SeS2 (space group C2)
functional: PBE+D3(BJ)
remark: doubtful: the cell and its end members may not have kept one structure
mixing energy relative to Se and S in the P3221 structure: 27.39 meV atom⁻¹